## Ba2WAlO6 (space group I4/mmm)
r2SCAN results
lattice constant a: 5.605 Å
lattice constant c: 7.927 Å

## SrV3O7 (space group Pmmn), Au substitutional on vanadium (Au_V) (10-fold site), 8.33% Au-doped
r2SCAN results
remark: doubtful
lattice constant a: 5.301 Å
lattice constant b: 10.43 Å
lattice constant c: 5.383 Å
mean distance from the doped site to its nearest neighbour: 1.955 Å
change in volume per atom: -0.534 %

## TaNbCo3Cu (space group Amm2), Mo substitutional on Ta (MoTa), 1 of 6 replaced
r2SCAN results
lattice constant a: 7.778 Å
lattice constant b: 4.726 Å
lattice constant c: 8.227 Å
mean distance from the doped site to its 16 nearest neighbours: 2.790 Å
change in volume per atom: -0.280 %

## ordered Sn0.4Ge0.2Si0.4 (space group C2/m)
PBEsol results
lattice constant a: 7.210 Å
lattice constant b: 4.163 Å
lattice constant c: 17.45 Å

## L12 NbRu3
PBEsol results
lattice constant a: 3.851 Å

## TiGaAl (space group I41/amd), Mn substitutional on Ti (MnTi), 1 of 8 replaced
r2SCAN results
lattice constant a: 3.936 Å
lattice constant c: 24.00 Å
mean distance from the doped site to its 12 nearest neighbours: 2.794 Å
change in volume per atom: -0.552 %

## SrThBr6, two-dimensional structure
HSE06 results
lattice constant a: 4.375 Å
lattice constant b: 9.299 Å
height between the outermost atoms: 9.701 Å

## BaSrS2O8 (space group P-3m1), Se substitutional on S (SeS), 1 of 6 replaced
HSE06 results
lattice constant a: 5.468 Å
lattice constant c: 8.061 Å
mean distance from the doped site to its 4 nearest neighbours: 1.633 Å
change in volume per atom: 1.714 %